## monoclinic MnGeO3, (22-1) facet
r2SCAN+U results
surface energy: 0.88 J/m2

## ZrHo2CaN4 [Fmm2], (010) facet
r2SCAN meta-GGA results
surface energy: 1.21 J/m2